Calculated properties

| crystal | space group | case | functional | remark | result |
|---|---|---|---|---|---|
| MoP | P-6m2 | (11-20) facet, WC-type structure, 16.2 Å slab, cut between atomic planes 1.62 Å apart, with Mo and P outermost on both sides, reconstructed in a cell of 3.18 × 11.21 Å, on one of the slab's two faces, for the P atom 1.91 Å below the outermost atom | r2SCAN | r2SCAN probably overstates the clean faces' magnetism; may depend on the slab's thickness | Bader charge -0.79 e; shortest P-Mo distance 2.407 Å |
| NiSi2 | Fm-3m | (100) facet, fluorite structure, 16.2 Å slab, stepped cleavage, lateral cell 5.38 Å by 5.38 Å, outermost nickel atom (Ni) | r2SCAN | - | Bader charge -0.57 e; shortest Ni-Si distance 2.218 Å |
| AlAs | F-43m | (111) facet, stepped cleavage, slab 19.7 Å thick, in-plane lattice vectors of 8.03 and 8.03 Å at 60° to each other, aluminum atom 2.46 Å deeper than the top atom of one face | r2SCAN | may depend on the slab's thickness | Bader charge 2.00 e; shortest Al-As distance 2.453 Å |
| SiC | F-43m | (100) facet, Si/C-terminated two-faced slab of 19.6 Å, cleaved where planes are 1.09 Å apart, reconstructed, a × b = 4.35 × 4.35 Å, C atom at z = −1.09 Å from the outermost atom of the Si face | r2SCAN | may depend on the slab's thickness | Bader charge -2.72 e; shortest C-Si distance 1.881 Å |
| TiC | Fm-3m | (210) facet, C site 0.77 Å under the highest atom of one surface, stepped slab, 15.5 Å thick, 4.33 × 9.68 Å² cell | r2SCAN | may depend on the slab's thickness | Bader charge -0.80 e; shortest C-C distance 1.369 Å |
| InP | F-43m | (111) facet, stepped cleavage, slab 20.5 Å thick, in-plane lattice vectors of 8.35 and 8.35 Å at 60° to each other, indium atom 2.22 Å deeper than the top atom of one face | r2SCAN | may depend on the slab's thickness | Bader charge 0.91 e; shortest In-P distance 2.521 Å |